DFT results

PET-OMat-S (machine-learned potential) gives the (110) face of L10 NiPd (5.8 Å film) a surface energy of 1.8 J/m². SevenNet-l3i5 (machine-learned potential) gives TaV3P4 [Cm] a volume of 14 Å³ per atom. GGA-PBEsol predicts that the (11-20) face of ordered PbS0.6Se0.2Te0.2 [R3m] (4.3 Å film) has a mean distance to the nearest neighbour of 2.752 Å, a distance between the film's outermost nuclei of 2.465 Å and a shortest distance between two atoms of 2.688 Å. MACE-MPA-0 (machine-learned potential) predicts that CuSn4 [Ccce] has a shear modulus (Hill average) of 9.45 GPa, a Young's modulus (Hill average) of 26.63 GPa, a Poisson's ratio (Hill average) of 0.409, a longitudinal speed of sound in a polycrystal of 2.913 km/s, a transverse speed of sound in a polycrystal of 1.141 km/s and an elastic Debye temperature of 132.3 K. GGA-PBEsol gives Sb substituting for Si in WSiC2 [P63mc] (1 in 8) a density of states within about 0.4 eV of the Fermi level of 0.383 states/eV per atom. vdW-DF predicts that a neutral Sb vacancy in AlSb [F-43m] (32-atom cell, Al-rich) (remark: doubtful: it includes the strain energy of another functional's geometry) has a formation energy of 2.7 eV. SevenNet-0 (machine-learned potential) predicts that the (010) surface of alpha-PbO2-type GeO2 [Pbcn] (8.1 Å film) has a surface energy of 1.2 J/m². GGA-PBEsol predicts that Al at the Si position in ordered Sn0.5Si0.5O2 [Cmmm] (under +1.5% of biaxial strain in the (001) plane ({001} on the underlying tetragonal axes), 1 in 4) has a lattice constant a of 6.370 Å, a lattice constant b of 6.533 Å, a lattice constant c of 2.965 Å, a mean distance from the doped site to its 6 nearest neighbours of 1.939 Å and a change in volume per atom of 1.269 %.